α-AuTi (+2.4% strain along [001], no Poisson relaxation) was studied in HISS, where its electronic density of states near the Fermi level (within about 0.2 eV) equals 0.351 states/eV per atom and its mean Fermi speed equals 6.394 10⁵ m/s.
HfZrSi (space group P4/nmm) (on the lattice of HfTiSi) was studied in HISS, where its electronic density of states near the Fermi level (within about 0.2 eV) equals 0.394 states/eV per atom.
Within r2SCAN, orthorhombic Ir3Pt (space group Cmmm) is found to have an electronic density of states near the Fermi level (within about 0.2 eV) of 1.138 states/eV per atom, a mean Fermi speed of 4.798 10⁵ m/s, a direction-averaged Drude plasma frequency of 8.817 eV and a mean ρ_0 × λ over crystal directions of 4.310 10⁻¹⁶ Ω m².
Within r2SCAN+rVV10, tetragonal InRu3Y4 (space group P4/mmm) (cell parameters taken from Sc4Ru3In) is found to have an electronic density of states near the Fermi level (within about 0.2 eV) of 0.489 states/eV per atom.
BaInAlGe2 (space group P3m1) was studied in r2SCAN-L, where its electronic density of states near the Fermi level (within about 0.2 eV) equals 0.090 states/eV per atom.
hexagonal B4MoY (space group P6/mmm) was studied in SCAN, where its electronic density of states near the Fermi level (within about 0.2 eV) equals 0.274 states/eV per atom.
Hf2Nb2Cu (space group I4/mmm) was studied in HSE06, where its electronic density of states near the Fermi level (within about 0.2 eV) equals 0.757 states/eV per atom.
Within HSE06, trigonal HfNbTa (space group P3m1) is found to have an electronic density of states near the Fermi level (within about 0.2 eV) of 0.994 states/eV per atom and a mean Fermi speed of 3.551 10⁵ m/s.
Within r2SCAN, hexagonal Mg3Ti4 (space group P6/mmm) is found to have an electronic density of states near the Fermi level (within about 0.2 eV) of 1.352 states/eV per atom.
Within SCAN, tetragonal Rh3Ti2Y (space group P4/mmm) (cell parameters taken from YHf2Rh3) (remark: doubtful) is found to have an electronic density of states near the Fermi level (within about 0.2 eV) of 0.657 states/eV per atom.
Within PBEsol, orthorhombic HfN3Zr2 (space group Immm) is found to have an electronic density of states near the Fermi level (within about 0.2 eV) of 0.318 states/eV per atom, a G_VRH of 162.7 GPa, a Hill Young's modulus E_H of 407.4 GPa, a direction-averaged Drude plasma frequency of 8.367 eV, a mean ρ_0 × λ over crystal directions of 6.996 10⁻¹⁶ Ω m² and a polycrystalline Poisson's ratio ν (Hill average) of 0.252.
tetragonal CoPtSi4 (space group P4/mmm) (pressurized to 6 GPa) was studied in LAK, where its electronic density of states near the Fermi level (within about 0.2 eV) equals 0.210 states/eV per atom.
tetragonal InZr8 (space group I4/mmm) was studied in r2SCAN, where its electronic density of states near the Fermi level (within about 0.2 eV) equals 1.037 states/eV per atom.
tetragonal NbNi (space group P4/mmm) was studied in mBEEF, where its electronic density of states near the Fermi level (within about 0.2 eV) equals 0.893 states/eV per atom and its mean Fermi speed equals 4.554 10⁵ m/s.
Within PBEsol, monoclinic Cr5Ti (space group C2/m) (under biaxial strain of -2.4% in the (010) plane, other dimensions fixed) is found to have an electronic density of states near the Fermi level (within about 0.2 eV) of 0.610 states/eV per atom, a strain-induced change in total energy of 23.98 meV/atom and a mean in-plane stress σ_∥ (positive = tensile) of -14.46 GPa.
Within HSE06, orthorhombic GaTa (space group Cmcm) is found to have an electronic density of states near the Fermi level (within about 0.2 eV) of 0.176 states/eV per atom and a mean Fermi speed of 5.341 10⁵ m/s.
rhombohedral Al2CuNiPt2 (space group R3m) ([1-100], [11-20] shear strain component = +6.75%) was studied in AM05, where its electronic density of states near the Fermi level (within about 0.2 eV) equals 0.531 states/eV per atom, its strain-induced change in total energy equals 2.827 meV/atom and its shear stress equals 0.926 GPa.
Within vdW-DF3-opt1, hexagonal AgB6Nb2 (space group P6/mmm) (cell parameters taken from MgNb2B6) is found to have an electronic density of states near the Fermi level (within about 0.2 eV) of 0.319 states/eV per atom.
Within LDA, tetragonal Au2CaGeTi (space group I-4m2) is found to have an electronic density of states near the Fermi level (within about 0.2 eV) of 0.575 states/eV per atom.
Within HSE06, orthorhombic NbWZr (space group Imma) (cell parameters taken from NbVW) is found to have an electronic density of states near the Fermi level (within about 0.2 eV) of 0.590 states/eV per atom.
Within PBEsol, orthorhombic Pd2Ta (space group Cmcm) ((001) biaxial strain, ε = -0.8%) is found to have an electronic density of states near the Fermi level (within about 0.2 eV) of 0.513 states/eV per atom, a strain-induced change in total energy of 2.936 meV/atom and a mean in-plane stress σ_∥ (positive = tensile) of -3.567 GPa.
tetragonal AlVZn2 (space group P4/mmm) was studied in OFR2, where its electronic density of states near the Fermi level (within about 0.2 eV) equals 0.311 states/eV per atom and its mean Fermi speed equals 4.696 10⁵ m/s.
Within r2SCAN, tetragonal Ga2InZr (space group I-4m2) (cell parameters taken from ZrInAl2) is found to have an electronic density of states near the Fermi level (within about 0.2 eV) of 0.288 states/eV per atom, a mean Fermi speed of 7.452 10⁵ m/s, a direction-averaged Drude plasma frequency of 4.966 eV, a basal-plane Drude plasma energy ħω_p of 5.097 eV, a Drude plasma energy ħω_p along the c axis of 4.693 eV and a mean ρ_0 × λ over crystal directions of 16.47 10⁻¹⁶ Ω m².
Within WC, hexagonal Pd5Ru (space group P-62m) is found to have an electronic density of states near the Fermi level (within about 0.2 eV) of 1.923 states/eV per atom.
Within PBEsol, rhombohedral Ca2Pt3Sb (space group R-3m) is found to have an electronic density of states near the Fermi level (within about 0.2 eV) of 0.430 states/eV per atom, a G_VRH of 55.95 GPa, a Hill Young's modulus E_H of 146.1 GPa, a C11 of 213.4 GPa, a C12 of 73.30 GPa and a C13 of 83.39 GPa.
cubic Ag7Ir (space group Fm-3m) (under biaxial strain of +3% in the (001) plane, other dimensions fixed) was studied in r2SCAN, where its electronic density of states near the Fermi level (within about 0.2 eV) equals 0.362 states/eV per atom, its strain-induced change in total energy equals 22.33 meV/atom and its mean in-plane stress σ_∥ (positive = tensile) equals 6.577 GPa.
Within r2SCAN, orthorhombic PtY (space group Cmcm) is found to have an electronic density of states near the Fermi level (within about 0.2 eV) of 0.675 states/eV per atom, a mean Fermi speed of 4.845 10⁵ m/s, a direction-averaged Drude plasma frequency of 4.972 eV and a mean ρ_0 × λ over crystal directions of 11.73 10⁻¹⁶ Ω m².
Within MS0, cubic AlHgSc2 (space group Fm-3m) is found to have an electronic density of states near the Fermi level (within about 0.2 eV) of 0.693 states/eV per atom and a mean Fermi speed of 3.530 10⁵ m/s.
Within HSE06, tetragonal CuHf2Zn (space group P4/mmm) is found to have an electronic density of states near the Fermi level (within about 0.2 eV) of 0.804 states/eV per atom and a mean Fermi speed of 2.847 10⁵ m/s.
trigonal Re2S5TeW (space group P3m1) was studied in HSE06+D3(BJ), where its electronic density of states near the Fermi level (within about 0.2 eV) equals 0.276 states/eV per atom, its spin polarization near the Fermi level equals 26.99 % and its largest single-site spin moment (m_max) equals 0.659 μB.
Within OFR2, rhombohedral GeSbSc2 (space group R-3m) is found to have an electronic density of states near the Fermi level (within about 0.2 eV) of 0.546 states/eV per atom and a mean Fermi speed of 5.105 10⁵ m/s.
Within r2SCAN, half-Heusler BiErPt ((001) biaxial strain, ε = +1%) (remark: doubtful: the differences between the cells may be largely numerical noise or rounding) is found to have an electronic density of states near the Fermi level (within about 0.2 eV) of 2.249 states/eV per atom, a mean Fermi speed of 0.385 10⁵ m/s and a spin polarization near the Fermi level of -96.04 %.